Calculated properties

## free-standing (001) slab of antipolar orthorhombic (Pbca) Hf0.5Zr0.5O2 with 6 cation layers, indexed on a 10.0 × 5.2 × 5.1 Å cell, Hf and Zr in alternate planes, in-plane lattice relaxed, with areas as cut, bare
PBEsol on r²SCAN+rVV10 geometries results
remark: not checked against measurements
specific surface energy (mean of both faces): 1.77 J/m²
relative energy ΔE referenced to monoclinic P21/c bulk: 523.7 meV per cation
E_rel of the parent crystal (reference: bulk monoclinic P21/c): 41.1 meV per cation
absolute electrostatic potential energy difference between the vacuum regions on either side of the slab: 0.00 eV

## a free-standing (-101) film of 16 cation layers cut from monoclinic (P21/c) ZrO2, bare
r²SCAN on r²SCAN+rVV10 geometries results
remark: not checked against measurements
specific surface energy (mean of both faces): 1.46 J/m²
relative energy ΔE referenced to monoclinic P21/c bulk: 201.8 meV per cation
absolute electrostatic potential energy difference between the vacuum regions on either side of the slab: 0.00 eV

## a free-standing (001) film of 4 cation layers cut from monoclinic (P21/c) HfO2, bare
r²SCAN+rVV10 results
remark: not checked against measurements
specific surface energy (mean of both faces): 2.00 J/m²
relative energy ΔE referenced to monoclinic P21/c bulk: 823.3 meV per cation
absolute electrostatic potential energy difference between the vacuum regions on either side of the slab: 0.00 eV